Computed values

## Mg₂TiGeO₆ (space group C2/m, no. 12), on the lattice of Mg2SiGeO6
DD-r2SCANH results
calculated band gap Eg: 4.5 eV

## Ni2B (space group I4/mcm), +1.2% uniaxial strain along [001]
OFR2 results
calculated band gap Eg: 0.0 eV
measured: unstrained Ni2B (I4/mcm): band gap 0 eV (metallic, no gap)

## CdSe (space group P4₂/mnm, no. 136), +3.6% shear strain between [110] and [001]
WC results
calculated band gap Eg: 0.7 eV
measured: unstrained CdSe (hexagonal, P63mc): band gap 1.74 eV

## La₂Au₄ZnGaIn₂ (space group C222, no. 21)
AM05 results
calculated band gap Eg: 0.0 eV

## Sc₂TeS (space group R3m, no. 160), -1% biaxial strain in the (11-20) plane
BEEF-vdW results
calculated band gap Eg: 0.0 eV

## InGa₂P₃ (space group P3m1, no. 156), +1.6% biaxial strain in the (0001) plane, other dimensions held
HSE06 results
calculated band gap Eg: 1.7 eV

## Pd₃Zn (space group Pm-3m, no. 221)
mBEEF results
calculated band gap Eg: 0.0 eV

## ilmenite CdSnO₃, -1.2% biaxial strain in the (10-10) plane
LDA results
calculated band gap Eg: 1.2 eV
measured: unstrained CdSnO3 (ilmenite, R-3): band gap 3.07 eV